Computed values

PBEsol ΔSCF on r²SCAN+rVV10 geometries gives a surface Al atom (bonded to 6 Ni and 4 Al, and to F of the adsorbate; 0.1 Å above the adsorbate-free surface's top heavy atom) beside intact adsorbed TiF4 on clean (110)-oriented NiAl surface (at a coverage of 1.08/nm²) (remark: its lab check passed, but had no case like this; its calibration, in a metal, may not carry over) a core-level Al 2p3/2 binding energy (from the Fermi level, calibrated to one measured line) of 73.00 eV.

transition-state theory on rev-vdW-DF2//r²SCAN+rVV10 predicts that the reaction O-H* + HfCl4 → O-HfCl3* + HCl (first ligand exchange) on hydroxylated rutile SnO2(110) with 4.7 terminal OH and 4.7 bridging OH per nm² (1.29 nm² supercell) (remark: r2SCAN+rVV10 missed its lab check on barriers; a higher saddle may lie on the way; a more strongly bound state lies off this path; sensitive to the slab's thickness; the products lie above the transition state) has a log10 of the rate constant of crossing the barrier in s⁻¹ (from the adsorbed state, 100 °C) of 4.7, a log10 of the rate constant of crossing the barrier in s⁻¹ (from the adsorbed state, 200 °C) of 6.2, a log10 of the rate constant of crossing the barrier in s⁻¹ (from the adsorbed state, 300 °C) of 7.2 and a log10 of the rate constant of crossing the barrier in s⁻¹ (from the adsorbed state, 400 °C) of 7.9.

rev-vdW-DF2 predicts that CF3CHO on Rh(111) (remark: this method missed its lab check on binding energies) has a harmonic free energy of adsorption at 10 Pa (200 °C) of 0.16 eV, a harmonic free energy of adsorption at 10 Pa (300 °C) of 0.44 eV and a harmonic free energy of adsorption at 10 Pa (400 °C) of 0.72 eV.

HSE06 predicts that a near-interface N dangling bond back-bonded to two Si and one Al for Si3N4 on polar Al0.25Ga0.75N faces (1.2 Å into the amorphous Si3N4 from interface 1, the metal face, (0001), of Al0.25Ga0.75N against Si3N4, total charge +1, reaction: N-H + H on an anion → bare N + H2) (remark: one path at one site in one model; an end point may not be fully relaxed; more than one step, with one saddle converged; a lower spin state wasn't relaxed; not checked against measurements) has a forward barrier of 4.98 eV.

r²SCAN+rVV10 gives AlMe3 adsorbed on bare anatase TiO2(001) (coverage 0.78 per nm², reacted: split into AlCH3 (on O) and 2 × CH3 (on Ti), 2 Al-C bonds opened) (remark: not checked against measurements; the real surface's reconstruction is left out; counts from the monomer, though the vapour can be largely dimers; other products may be lower) a reactive adsorption energy from the gas (negative if exothermic) of -4.05 eV.

scalar-relativistic r²SCAN gives the H + Pt system (two neutral atoms in free space) (lowest state found, head-on (180° c.m. scattering), c.m. energies) (remark: not checked against measurements; lacks spin-orbit coupling, which matters here) a distance of closest approach (at 1 eV) of 1.080 Å, a distance of closest approach (at 3 eV) of 1.025 Å, a distance of closest approach (at 10 eV) of 0.904 Å, a distance of closest approach (at 30 eV) of 0.742 Å and a distance of closest approach (at 100 eV) of 0.543 Å.

r2SCAN gives an O atom (neighbours Ga at 1.83 Å (which has 4 O), In at 1.98 Å (5 O), In at 2.13 Å (6 O); 1.99 Å from the defect) at an O vacancy (charge +1; the missing O was bonded to 1 In, 1 Ga and 2 Zn; nearest metals Zn at 1.9 Å, Zn at 1.9 Å, Ga at 2.0 Å, In at 2.4 Å and In at 3.3 Å) in amorphous In-Ga-Zn oxide (In:Ga:Zn = 2:3:1) (remark: a learned potential made the glass; the structure isn't a minimum in HSE06; this form is never the stable one in HSE06) a net s spin on the atom (in its PAW sphere) of 0.003 electrons and a net p spin on the atom (in its PAW sphere) of 0.049 electrons.

r²SCAN+rVV10 on rescaled rev-vdW-DF2 geometries gives a single substitutional B impurity in the surface plane of Mo(111) (remark: the same calculation in rev-vdW-DF2 missed its lab check on pure metals) a substitution energy (B taken from gaseous BH3 minus 3/2 H2, Mo returned to solid Mo) of -1.27 eV and a segregation energy (from the like site 5.2 Å deep, negative if this site is favored) of -2.68 eV.

r²SCAN on r²SCAN+rVV10 geometries predicts that substitutional Y_Hf defect at the (010) 180° domain wall of Pca2_1 HfO2 (Pbca-like wall, tetragonal mode reversed, polar layers in registry, charge state -1, defect at (0, 0, 0) in the nonpolar parent cell, one defect per 53 Å² of wall) (remark: not checked against measurements; uncorrected for its images' field, which can attract the wall) has a binding energy to the wall (positive if they attract) of 0.044 eV and a size of its energy difference between the two domains of 0.000 eV.

optB88-vdW//rev-vdW-DF2 gives the loss of one H atom from adsorbed CH3C(CH)CH3 to the Al/Co-terminated CoAl(110) surface, leaving CH3C(C)CH3* and H* (remark: not checked against measurements) a reaction energy (each species adsorbed separately) of -0.60 eV.

r2SCAN predicts that an isolated [111] wire in vacuum, 0.96 nm in diameter, of cubic rhodium aluminide (Pm-3m, #221) (28-atom Al14Rh14 repeat unit) has a density of states at the Fermi level of 0.670 states/(eV atom).

transition-state theory with Eckart tunneling on PBE0-D3(BJ)//ωB97X-D3(BJ) predicts that the gas-phase reaction Ru(C2H5)Cp(CO) + SiH(OSiH3)3 → RuH(Si(OSiH3)3)(C2H5)Cp(CO) (second reactant: a molecular model of a hydride; surface modeled: silica) (remark: not checked against measurements) has a log10 of the rate constant in cm³ molecule⁻¹ s⁻¹ (100 °C, high-pressure limit) of -20.5, a log10 of the rate constant in cm³ molecule⁻¹ s⁻¹ (200 °C, high-pressure limit) of -19.5, a log10 of the rate constant in cm³ molecule⁻¹ s⁻¹ (300 °C, high-pressure limit) of -18.8 and a log10 of the rate constant in cm³ molecule⁻¹ s⁻¹ (400 °C, high-pressure limit) of -18.3.

r²SCAN+rVV10 gives In-doped wurtzite AlN (25% of cations replaced), dopants in full columns along [0001] (zero stress, Al36In12N48 supercell, homogeneous polarization switching via the layered hexagonal phase) a mean travel of the anions relative to the cations of 1.226 Å and an effective charge of an anion over its travel of -2.98 e.

rev-vdW-DF2 gives the step in which adsorbed CH2C(C)C(CH3)CO and adsorbed O react to give adsorbed CHC(C)C(CH3)CO and adsorbed OH on Ru(10-15) (remark: the barrier may be far too high, as the path may not begin at the reactant's lowest pose) a C-H distance in the transition state (breaking bond) of 1.49 Å, a H-O distance in the transition state (forming bond) of 1.23 Å, a magnitude of the transition state's imaginary frequency (rigid slab) of 1569 cm-1, a net Bader charge on the adsorbate in the transition state of -1.91 e and a zero-point correction to the forward barrier of -0.17 eV.

r²SCAN + a Boltzmann size-effect model gives orthorhombic V3B4 (Immm, #71) ((001)-oriented single crystal, current in the (001) plane at 90° to [100], completely diffuse boundary scattering at the surfaces) (remark: not checked against measurements; its bulk resistivity comes from a calculation that missed its lab check) a thin-film resistivity at 295 K (5 nm thick) of 18.8 μΩ cm, a thin-film resistivity at 295 K (10 nm thick) of 15.2 μΩ cm and a thin-film resistivity at 295 K (20 nm thick) of 13.2 μΩ cm.

r²SCAN+rVV10 with PBEsol's Born charges and ε∞ gives Hf-substituted Ruddlesden-Popper Sr2TiO4 (2 Hf on Ti sites per 4 f.u.) (lowest arrangement found, stress-free, space group P21/c, the ideal Ruddlesden-Popper cell's axes a ≤ b, single domain at 0 K and fixed strain) (remark: this method missed its lab check) a permittivity between fields of ±1 MV/cm (along b) of 37.8, a polarization induced by 1 MV/cm (along b) of 3.26 μC/cm² and an energy density stored at 1 MV/cm (along b) of 1.63 J/cm³.

ωB97M-V/SMD//B3LYP-D4 with no outer waters gives the aqueous [Bi(C6H5N3)(OH)(H2O)6]²⁺ ion (distorted dodecahedral, singlet, ligand bound by 1 ring N, protonated at ring N; ligand, in any protonation state: benzotriazole) a Wiberg bond order from Bi to the ligand's ring N of 0.14, a Wiberg bond order from Bi to hydroxide of 0.66, a lowest Wiberg bond order from Bi to water of 0.08 and a highest Wiberg bond order from Bi to water of 0.24.

r²SCAN ΔSCF predicts that a Ga atom (neighbours O at 1.82, 1.84 and 1.90 Å; H at 1.56 Å; nearest metal Zn at 3.09 Å; 1.56 Å from the defect) at interstitial H (charge -1; as H on metal; nearest metals Ga at 1.6 Å, Zn at 3.1 Å, Zn at 3.2 Å, Ga at 3.2 Å and Zn at 3.3 Å) in InGaZnO4 in a low-density amorphous state at 5.24 g/cm³ (remark: not checked against measurements; a learned potential made the glass; usually not the lowest form at this charge; without the cell's charged background, about 0.2 eV higher per unit of positive charge) has a core-level Ga 2p binding-energy shift (relative to its element's mean in the defect-free film) of -0.56 eV.

PBEsol gives the band of the scissor of SiH2 bonded to two Si (one mode per cell) at the reacting site after the step Si2H6(g) → Si2H5* + H* (at an adatom and the nearest rest atom (bare Si and bare Si)) on clean Si(111)-2×2 with adatoms (1.5 nm² surface cell) (remark: not checked against measurements; the product may have lower forms; rough, from few k-points) an infrared intensity (per cell, summed over both in-plane directions) of 7.8 km/mol.

scalar-relativistic ωB97M-V predicts that an isolated pair of neutral Ta and Re atoms (lowest electronic state found, relative to the separate atoms) (remark: not checked against measurements; lacks spin-orbit coupling, which matters here) has an interaction energy (1.8 Å apart) of -0.358 eV and an interaction energy (2 Å apart) of -1.982 eV.

HISS gives oxygen vacancy with incorporated fluorine near the interface between amorphous Al2O3 and the amorphous In3GaZn2O8 beneath it (0.4 Å into the a-Al2O3 from interface 2) (remark: one site in one model; a nearby site is lower; a lower state of another sort isn't counted; includes a wider rearrangement of the stack; a lower structure may be missing; not checked against measurements) a passivation reaction energy (negative if exothermic) exchanging atoms with F2 molecules (Fermi level at mid-gap of amorphous In3GaZn2O8) of -3.60 eV and a passivation reaction energy (negative if exothermic) from HF, releasing 1/2 H2 (Fermi level at mid-gap of amorphous In3GaZn2O8) of -0.56 eV.

rev-vdW-DF2 predicts that a 6-atom Ru cluster on monolayer MoS2 (lowest form found, unreacted with the surface) (remark: the same calculation in r2SCAN+rVV10 missed its lab check; rests on an intact structure that is metastable against reacting with the surface; its magnetic state differs between methods) has an energy to split into adsorbed clusters of 4 and 2 atoms of 2.35 eV.

harmonic transition-state theory on r²SCAN+rVV10//rev-vdW-DF2 predicts that the surface reaction CH2NC_ads → CH2_ads + CN_ads at the Ni/Si-terminated (111) surface of NiSi (remark: the same calculation in rev-vdW-DF2 missed its lab check on barriers; the surface itself rearranges) has a log10 of the forward rate constant in s⁻¹ (200 °C) of -1.6, a log10 of the forward rate constant in s⁻¹ (300 °C) of 1.1, a log10 of the forward rate constant in s⁻¹ (400 °C) of 3.1 and a log10 of the backward rate constant in s⁻¹ (300 °C, per site at unit coverages) of -2.5.

harmonic free energies on RPBE//rev-vdW-DF2 predicts that an adlayer of NO on Si-terminated ZrSi2(021) (axes c < a < b) (0.92 nm² cell) (remark: not checked against measurements; rough, and ignores reactions; a lower bound, as no denser layer was counted) has an equilibrium coverage (200 °C, under 10 Pa of NO) of 7.6 per nm², an equilibrium coverage (300 °C, under 10 Pa of NO) of 2.2 per nm² and an equilibrium coverage (400 °C, under 10 Pa of NO) of 2.2 per nm².

r²SCAN+rVV10 predicts that Si in place of Al at the 180° domain wall on (21-30) in wurtzite AlN (an IDB* with a kink every 2½ cells, whose step moves those kinks, at +4% biaxial strain across the polar axis, charge +1, one defect per 83 Å² of wall) (remark: not checked against measurements; uncorrected for its images' field, which can attract the wall) has a binding energy to the wall (positive if they attract) of 0.070 eV and a size of its energy difference between the two domains of 0.000 eV.

PBEsol predicts that the band of the bend of OH bonded to Si (mixed with the motion of the slab's own bonds; Si-O stretch of OH bonded to Si; the 2nd highest in wavenumber of 3 such; one mode per cell) at the reacting site after the step O-H* + SiMe3Cl → O-SiMe3* + HCl on SiO2 (amorphous, surface OH: 4.1 nm⁻²) (1.5 nm² surface cell) (remark: not checked against measurements; one small patch, and a learned potential made the glass; the product may have lower forms) has an infrared intensity (per cell, field normal to the surface) of 2.8 km/mol.

CCSD(T) with measured sublimation enthalpies and rev-vdW-DF2's formation energy of the solid predicts that the reaction 2 RuCl2(CO)3(g) + 13/3 SiH3N(CH3)2(g) → Ru2Si3(s) + 4/3 SiHCl3(g) + 13/3 CH3NCH2(g) + 6 CO(g) + 8 H2(g) has a reaction enthalpy at 298 K of 0.70 eV.

r2SCAN gives O on C's site in 3C-SiC (F-43m) a unpaired electrons (charge +2) of 0.0, a unpaired electrons (charge +1) of 1 and a local moment on the O atom (charge +1, in its PAW sphere) of 0.02 μB.

PBE0-D3(BJ)//ωB97X-D3(BJ) predicts that gaseous SeS2 (name: selenium disulfide) (remark: not checked against measurements) has an adiabatic ionization energy (the cation is rearranged) of 8.59 eV, a vertical electron affinity of 2.53 eV and an anion vertical detachment energy of 2.70 eV.

ωB97M-V/SMD//B3LYP-D4 predicts that the second intermediate in the aqueous cleavage of the Si-Ge bond of Si(OSiH3)(GeH3)2-GeH3 (a cluster model of SiGe under its native oxide) by HF2⁻ (3 further explicit waters, etchant at 1 mol/L, associative path; at this point: with the bond broken and a new group on the center) has an intrinsic atomic orbital charge on the central Si of 1.14 e, an intrinsic atomic orbital charge on the leaving Ge of -0.36 e and a Si-F Wiberg bond order (new bond) of 0.59.

rev-vdW-DF2 predicts that the elementary step cyclo[CH(SiH3)CHCHCHCH]_ads → Cp_ads + SiH3_ads at the cobalt/silicon-terminated CoSi(100) surface (remark: not checked against measurements) has a reaction energy (each species adsorbed separately) of -0.30 eV.

r2SCAN predicts that a Si vacancy with added 4 H near the interface of SiO2 on Si(001) (model 3) (3.4 Å into the Si from interface 1) (remark: one site in one model; this method missed its lab check) has a Si-H bond length (charge state 0) of 1.482 Å, a harmonic Si-H stretch wavenumber (charge state 0) of 2217 cm-1, an anharmonic Si-H stretch wavenumber (charge state 0) of 2145 cm-1, a harmonic Si-D stretch wavenumber (charge state 0) of 1595 cm-1 and an anharmonic Si-D stretch wavenumber (charge state 0) of 1558 cm-1.